Calculated properties

PBEsol gives GeSb$_2$Se$_4$ (I$\bar{4}$m2) (at 0.5 gigapascals) a volume of 25 Å³ per atom.